DFT results

According to rVV10, C4Te6 (P21/c) (remark: doubtful) has a lattice constant a of 6.884 Å, a lattice constant b of 7.237 Å and a β of the conventional cell of 104.2 °.